Calculated properties

At the r2SCAN+SOC level, a Sb dopant on a Si site (SbSi) (site 1 of 4) in ordered Hf0.5Ti0.5WSi2 (space group Pm, monoclinic) (on 1 of 16 sublattice sites) (remark: doubtful: it includes the strain energy of another functional's geometry) shows a ΔE_sub of 2.45 eV.
At the DFT (LDA) level, Ga substituting for Mn in Y2MnSe4 (space group I41/amd) (1 in 4) (remark: doubtful: it includes the strain energy of another functional's geometry) shows a ΔE_sub of -0.23 eV.